Calculated properties

| compound | symmetry | system | method | remark | surface energy [J/m²] |
|---|---|---|---|---|---|
| Li2RbF3 | Immm | (100)-oriented surface, slab thickness = 3.8 Å | r2SCAN+SOC | - | 0.46 |
| Mo5Nb2Ta | I4/mmm | (100)-oriented surface, slab thickness = 11.2 Å | HSE06 hybrid DFT | doubtful: it includes the strain energy of another functional's geometry | 3.04 |
| Zn4Ni5Ir | P4/mmm | (101)-oriented surface, slab thickness = 10.4 Å | HSE06 hybrid DFT | doubtful: it includes the strain energy of another functional's geometry | 1.91 |
| Sn2NiAuBa | P4/nmm | (100)-oriented surface, slab thickness = 4.7 Å | HSE06 hybrid DFT | doubtful: it includes the strain energy of another functional's geometry | 0.65 |
| NbTa7 | I4/mmm | (100)-oriented surface, slab thickness = 7.0 Å | HSE06 hybrid DFT | doubtful: it includes the strain energy of another functional's geometry | 2.58 |
| antifluorite dilithium oxide | - | (110)-oriented surface, slab thickness = 8.1 Å | rigid-ion Morse (force field) | - | 0.93 |
| Hg2Cd3S4Se | I-4m2 | (100)-oriented surface, slab thickness = 6.3 Å | DFT (PBEsol) | - | 0.37 |
| barium hydride nitride | P-3m1 | (11-20)-oriented surface, slab thickness = 9.6 Å | WC | doubtful: it includes the strain energy of another functional's geometry | 0.62 |